{"compound": "Mg2Ga", "space_group": "P-62c", "method": "PET-MAD corrected by r2SCAN", "latent heat of fusion per unit volume of the cold crystal [kJ/cm³]": 0.82}